Simulation summary

- bare GaN (10-10) substrate, surface Ga atom (bonded to 3 N, and to Cl of the adsorbate; 0.1 Å below the adsorbate-free surface's top heavy atom) beside reacted AlCl3 (split into AlCl2 (on Ga and N) and Cl (on Ga)), θ = 1.01 nm⁻²: r2SCAN on r2SCAN+rVV10 geometries (remark: other products may be lower) Bader effective charge of gallium in the ground state 1.59 e, final-state Bader charge of Ga, including the core-hole charge 1.85 e
- W2C (P-31m), Ga diffusing by the vacancy mechanism, occupying the W lattice site, associated with a missing W atom: r2SCAN meta-GGA Bader charge on Ga at the saddle point 0.57 e, local magnetic moment on Ga in the transition state 0 μ_B, saddle-point relaxation volume -3.5 Å3, closest Ga-C contact in the saddle-point configuration 2.13 Å, closest Ga-W contact in the saddle-point configuration 2.60 Å
- pristine p(2×2)-reconstructed Ge(100) with buckled dimers, Ga atom (bonded to 3 C, and to Ge of the surface) of intact adsorbed GaEt3, θ = 0.78 nm⁻²: r2SCAN on r2SCAN+rVV10 geometries (remark: at best metastable, as a reacted form is lower) Bader effective charge of gallium in the ground state 1.12 e, final-state Bader charge of Ga, including the core-hole charge 1.24 e, Bader electrons gained by the adsorbate upon core-hole creation (overestimates the charge transfer) 0.48
- Ti2CN (I41/amd), Ga_C, ordered alloy: r2SCAN meta-GGA q_Bader(Ga) -0.92 e, Ga site moment, m(Ga) 0 μ_B, defect relaxation volume 11.6 Å3, shortest Ga-Ti interatomic distance 2.32 Å
- RuTi (Pm-3m), Ga_Ti: r2SCAN meta-GGA q_Bader(Ga) 0.25 e, Ga site moment, m(Ga) 0 μ_B, defect relaxation volume -2.0 Å3, shortest Ga-Ru interatomic distance 2.67 Å, shortest Ga-Ti interatomic distance 3.02 Å
- clean β-Ga2O3(010) surface, surface Ga atom (bonded to 3 O, and to C of the adsorbate; 0.1 Å above the adsorbate-free surface's top heavy atom) beside reacted ZnEt2 (split into C2H5Zn (on Ga and O) and C2H5 (on Ga)), θ = 0.73 nm⁻²: r2SCAN on r2SCAN+rVV10 geometries (remark: the surface is metastable, as it has a lower form; other products may be lower) Bader effective charge of gallium in the ground state 1.67 e, final-state Bader charge of Ga, including the core-hole charge 2.02 e
- CoSi2 (Fm-3m), Ga diffusing by the vacancy mechanism, occupying the Si lattice site, associated with a missing Si atom: r2SCAN meta-GGA (remark: a structure wasn't relaxed in its final electronic state) Bader charge on Ga in the most stable configuration 0.49 e, magnetic moment of Ga in the lowest-energy state 0 μ_B, ΔV_rel (ground state) -2.6 Å3, closest Ga-Co contact in the lowest-energy structure 2.39 Å, closest Ga-Si contact in the lowest-energy structure 2.60 Å
- cubic GaP, nearest-neighbor v_P–Cd_Ga pair, q = -2: r2SCAN meta-GGA net atomic charge from Bader analysis for one Ga atom 2.3 Å from the center of the defect 0.44 e, ⟨q_Bader⟩ over 2 Ga atoms at 2.5 Å from the defect centre 0.55 e, net atomic charge from Bader analysis for one P atom 3.1 Å from the center of the defect -0.80 e, ⟨q_Bader⟩ over 2 P atoms at 3.2 Å from the defect centre -0.80 e, ⟨q_Bader⟩ over 2 P atoms at 3.7 Å from the defect centre -0.79 e, ⟨q_Bader⟩ over 2 P atoms at 3.9 Å from the defect centre -0.81 e
- TiTaN2 (I41/amd), Ga_Ti, ordered alloy: r2SCAN meta-GGA q_Bader(Ga) 1.72 e, Ga site moment, m(Ga) 0 μ_B, defect relaxation volume 1.6 Å3, shortest Ga-N interatomic distance 2.07 Å
- single Ga atom on freestanding monolayer 1H-WS2 with an O_S substitutional defect in the upper face, adatom binding site reached from the lower side: r2SCAN+rVV10 QTAIM charge of Ga 0.68 e, nearest-neighbour Ga–S distance 2.65 Å, nearest-neighbour Ga–W distance 3.45 Å
- Ta2C (P-3m1), Ga_i migration: r2SCAN meta-GGA Bader charge on Ga at the saddle point -1.00 e, local magnetic moment on Ga in the transition state 0 μ_B, saddle-point relaxation volume 22.6 Å3, closest Ga-Ta contact in the saddle-point configuration 2.15 Å
- MoSi2 (I4/mmm), Ga diffusing by the vacancy mechanism, occupying the Si lattice site, associated with a missing Si atom: r2SCAN meta-GGA Bader charge on Ga at the saddle point 0.11 e, local magnetic moment on Ga in the transition state 0 μ_B, saddle-point relaxation volume 1.9 Å3, closest Ga-Si contact in the saddle-point configuration 2.57 Å, closest Ga-Mo contact in the saddle-point configuration 2.65 Å
- CuAu-I ordered In0.5Ga0.5As (P-4m2), nearest-neighbor v_Ga–Si_In pair, -2 charge state, (001) monolayer superlattice of In and Ga planes approximating the largely random alloy: r2SCAN meta-GGA net atomic charge from Bader analysis for one Ga atom 3.4 Å from the center of the defect 0.65 e, net atomic charge from Bader analysis for one In atom 3.5 Å from the center of the defect 0.67 e, net atomic charge from Bader analysis for one Ga atom 3.5 Å from the center of the defect 0.63 e, net atomic charge from Bader analysis for one As atom 4.1 Å from the center of the defect -0.55 e, net atomic charge from Bader analysis for one As atom 4.3 Å from the center of the defect -0.77 e, ⟨q_Bader⟩ over 2 In atoms at 4.6 Å from the defect centre 0.67 e
- substitutional Ga on the Hf site in amorphous Hf41Si11N48, mean value over the sites sampled: r2SCAN meta-GGA (remark: a learned potential made the glass) QTAIM charge of Ga 1.03 e, Ga Bader volume 12.8 Å3, m_Ga 0 μ_B, shortest interatomic distance from Ga 1.97 Å
- Nb2N (P-31m), Ga_N, energetically preferred site among the inequivalent ones: r2SCAN meta-GGA q_Bader(Ga) -1.22 e, Ga site moment, m(Ga) 0 μ_B, defect relaxation volume 16.1 Å3, shortest Ga-Nb interatomic distance 2.42 Å, shortest Ga-N interatomic distance 3.14 Å